DFT results

Hf2Zr2WC5 (R3m), Ti_Hf defect (site 2 of 2), 25% Ti-doped by r2SCAN-L → N(E) within ~0.4 eV of EF 0.224 states/eV per atom
ordered W0.8Mo0.2Si2 (C2/m) by DFT (r2SCAN) → E_form -0.34 eV atom⁻¹